Simulation summary

crystal	symmetry	system	functional	remark	result
α-Al$_2$O$_3$	-	hydrogen–calcium complex (H$_{i}$–Ca$_{Al}$), charge +2, C1 symmetry, atom: the defect's H, with 1 O as neighbours	r2SCAN meta-GGA	-	on-site force constant (stiffest axis, with all other atoms held) 38.5 eV/Å²; on-site force constant (middle axis, with all other atoms held) 5.47 eV/Å²; on-site force constant (softest axis, with all other atoms held) 1.92 eV/Å²; harmonic zero-point energy with H less that with D 91 meV
alpha-quartz O$_2$Si	-	potassium–boron complex (K$_{i}$–B$_{Si}$), charge 0, C1 symmetry, atom: the defect's B, with 4 O as neighbours	r2SCAN meta-GGA	the structure may be metastable in r2SCAN	on-site force constant (stiffest axis, with all other atoms held) 37.4 eV/Å²; on-site force constant (middle axis, with all other atoms held) 27.8 eV/Å²; on-site force constant (softest axis, with all other atoms held) 21.0 eV/Å²
baddeleyite-type HfO$_2$	-	nitrogen–fluorine complex (N$_{i}$–F$_{O}$), charge 0, at a 3-fold site of O, C1 symmetry, atom: the defect's F, with 3 Hf and 6 O as neighbours	r2SCAN meta-GGA	-	on-site force constant (stiffest axis, with all other atoms held) 15.9 eV/Å²; on-site force constant (middle axis, with all other atoms held) 11.1 eV/Å²; on-site force constant (softest axis, with all other atoms held) 5.55 eV/Å²
Si	-	substitutional boron (B$_{Si}$), charge -1, Td symmetry, atom: the defect's B, with 4 Si as neighbours	r2SCAN meta-GGA	-	on-site force constant (stiffest axis, with all other atoms held) 12.9 eV/Å²; on-site force constant (middle axis, with all other atoms held) 12.9 eV/Å²; on-site force constant (softest axis, with all other atoms held) 12.6 eV/Å²
4H-SiC	P63mc	interstitial C next to interstitial H, 4H polytype, charge 0, Cs symmetry, atom: the defect's H, with 1 C as neighbours	r2SCAN meta-GGA	-	on-site force constant (stiffest axis, with all other atoms held) 29.6 eV/Å²; on-site force constant (middle axis, with all other atoms held) 7.43 eV/Å²; on-site force constant (softest axis, with all other atoms held) 4.82 eV/Å²; harmonic zero-point energy with H less that with D 96 meV
beta-N$_4$Si$_3$	-	carbon–carbon complex (C$_{Si}$–C$_{N}$), charge -3, C1 symmetry, atom: the other of the defect's two C, with 1 C, 1 N and 1 Si as neighbours	r2SCAN meta-GGA	further local modes may be missing	on-site force constant (stiffest axis, with all other atoms held) 52.7 eV/Å²; on-site force constant (middle axis, with all other atoms held) 31.7 eV/Å²; on-site force constant (softest axis, with all other atoms held) 16.2 eV/Å²